DFT results

With LDA, we obtain for Pca2_1 ZrO2:(La,Sc) with 6.25% La and 6.25% Sc on the cation sublattice and 3.12% charge-compensating V_O on the O sublattice (stress-free, one quasi-random Zr28La2Sc2O62 cell, single domain, axis 1 the long one and 3 along the polarization as counted from fluorite) (remark: not checked against measurements; a more distorted form of the stress-free polar phase is lower) a d33 of -3.6 pm/V, a d31 of 2.2 pm/V, a d32 of -3.6 pm/V, a d15 of 0.6 pm/V, a d24 of 10.9 pm/V and a d33,f of a substrate-clamped film along the c axis of -4.19 pm/V.
Calculations on Ca-doped wurtzite ZnS with Ca on 25% of cation sites (stress-free, one quasi-random Zn36Ca12S48 cell, single domain) with r2SCAN (remark: not checked against measurements; uncertain, as one strain is very soft) yield a d33 of 21.7 pm/V, a d31 of -10.6 pm/V and a d15 of -11.9 pm/V.